clean Al(111), N atom (bonded to 2 C and Zr; one of 2 alike) of intact adsorbed Zr(NMe2)4, adsorbed at a surface density of 0.91 × 10¹⁴ per cm² by r²SCAN ΔSCF on r²SCAN+rVV10 geometries (remark: not checked against measurements) => initial-state part of the N 1s shift (relative to N bonded to 2 C and Zr in gaseous Zr(NMe2)4, after adding the adsorbate-free surface's work function) 1.45 eV
the reaction Si2H6* + F* → SiH3SiH2* + HF* on Mo(321) precovered with 10.8 F per nm², 1.11 nm² cell by harmonic transition-state theory on rev-vdW-DF2 (remark: this method missed its lab check on clean surfaces' barriers; an adsorbate has partly split; an adsorbed state may be short-lived; it may split as it lands; the barrier may be far too high, as the path may not begin at the reactant's lowest pose) => common logarithm of the rate constant of the forward reaction in s⁻¹ per site, at 200 °C and unit coverages -9.3, common logarithm of the rate constant of the forward reaction in s⁻¹ per site, at 300 °C and unit coverages -4.9, common logarithm of the rate constant of the forward reaction in s⁻¹ per site, at 400 °C and unit coverages -1.9
the reaction Ta((CH3)3CN)(N(CH3)2)3(g) + 3 [Al(CH3)2Cl]2(g) → Al3Ta(s) + 3 Al(CH3)Cl2(g) + CH3C(CH2)CH3(g) + 3 CH3NCH2(g) + 5/4 C2H4(g) + HCN(g) + 3/2 H2(g) + 11/2 CH4(g) by rev-vdW-DF2 (remark: this method missed its lab check, putting depositions too far uphill) => electronic contribution to the reaction energy 8.13 eV, reaction free energy at 200 °C with each gas at 1 bar -0.63 eV, reaction free energy at 300 °C with each gas at 1 bar -2.27 eV, reaction free energy at 400 °C with each gas at 1 bar -3.88 eV
HfF₄(100) surface, top Hf atom (originally bonded to 6 F) carrying 2 tfac (the surface has 2 F fewer; tfac = trifluoroacetylacetonate), surface area of 1.52 nm² per cell by r²SCAN+rVV10 (remark: a state may be metastable) => Bader charge q of the hafnium atom 2.92 e, total Bader charge on the ligands -1.23 e, displacement of the Hf atom toward the vacuum -0.01 Å, shortest Hf-surface bond distance, d_min 2.05 Å, number of remaining Hf–surface bonds 5
bare tetragonal SrTiO3(001), SrO-ended, ordered monolayer of the carboxylic acid C5H10O2 (R-COOH → RCOO* + H*, R = butyl, H* on a surface anion) by BEEF-vdW on rev-vdW-DF2 geometries (remark: not checked against measurements; a small difference, which magnifies errors) => reaction energy per additional molecule as coverage goes from 3.30 to 4.95 nm⁻² (negative if favourable) -1.5 eV
As on Ga's site near the interface of Al2O3 on cation-terminated In0.5Ga0.5As(001), 0.6 Å into the In0.5Ga0.5As from interface 1, the upper cation-terminated (001) face of In0.5Ga0.5As against Al2O3 by HISS (remark: one site in one model; one charge is only metastable; the same calculation in HSE06 missed its lab check) => 0/-1 trap level above the In₀.₅Ga₀.₅As valence band edge 1.81 eV, 0/-2 trap level above the In₀.₅Ga₀.₅As valence band edge 1.86 eV, -1/-2 trap level above the In₀.₅Ga₀.₅As valence band edge 1.92 eV
amorphous-phase Hf₂Si₂O₅N₂, reaction Hf-N + H2 → Hf-H + H-N of one molecule with one Hf-N bond, single site chosen for low TS energy, bond length: 2.01 Å, attacked Hf coordination: 3 O + 2 N, leaving N coordination: 4 Hf, angles to the bond at that N: 96°, 103°, 151° by PBE0-D3(BJ) on r²SCAN+rVV10 geometries (remark: barely checked against measurements; a learned potential made the glass; probably about 0.2 eV too low, to judge by coupled cluster on molecules; the search is unsure in glasses with a metal; the attacked bond doesn't fully break) => E_TS (vs. free gas + empty glass) 0.44 eV, barrier to reaction from the molecule's energetically most favourable state beside the bond 0.42 eV
regular Si–O bond, near-interface, SiO₂ on GaN polar faces, 1.4 Å into the amorphous SiO2 from interface 2, the N face, (000-1), of GaN against SiO2, total charge 0, reaction: Si-O + H2 → Si-H + H-O by r2SCAN (remark: one path at one site in one model; the bonds that change differ from those named; may include a change elsewhere in the stack; not checked against measurements) => forward activation energy 3.01 eV, E_a,rev 1.29 eV, reaction energy, ΔE 1.73 eV